r2SCAN run on NiAuSn2 (P-3m1) finished: bulk modulus K = 110 GPa
r2SCAN run on Mn5Ga3 (Cmmm) finished: formation energy from the elements = -0.2 eV per atom
r2SCAN run on Y2FeAl8 (P4/mmm) finished: V/N = 18 A^3/atom
r2SCAN run on ZrTaC (C2/m) finished: formation energy from the elements = -0.7 eV per atom
r2SCAN run on GeSiTe3 (P2_1/c) finished: V/N = 36 A^3/atom
r2SCAN run on Y10C3Sb4 (I4/mmm) finished: formation energy from the elements = -0.9 eV per atom
r2SCAN run on Ba8ZrTi7O24 (I4mm) finished: formation energy from the elements = -3.4 eV per atom
r2SCAN run on Mg16Cd7GeTe8Se16 (Pm), (13-1) surface finished: specific surface energy = 0.4 J/m2
r²SCANh run on MgHg15Cd16O32 (C2/m) finished: total magnetic moment per atom = 0.0 μ_B/atom
G₀W₀@r²SCAN (with r²SCAN's spin-orbit coupling added) run on BaAuO2 (C2/m) finished: calculated G0W0+SOC direct band gap = 3.14 eV, smallest vertical gap minus band gap by single-shot GW including spin-orbit effects = 0.21 eV
r²SCAN+rVV10 run on Cu2MgSiSe3S (Pmn2_1) finished: formation energy from the elements = -0.7 eV per atom
the study of a defect in HSE06 (with r²SCAN's lattice and size correction) run on Ga2MoO6 (P4_2/mnm), interstitial K atom finished: HSE06 donor ionization energy = 0.22 eV, HSE06 depth of the defect's deepest level from the nearer band edge = 0.22 eV